- GaInSe2 [R3m]: r2SCAN formation energy -0.44 eV per atom
- TiPH [F-43m]: r2SCAN formation energy -0.21 eV per atom
- Y2ZnAl3 [P63/mmc]: HSE06 formation energy -0.52 eV per atom
- NbAu3Se4 [P-43m]: PET-MAD-S 1.6 (machine-learned potential) formation energy -0.40 eV per atom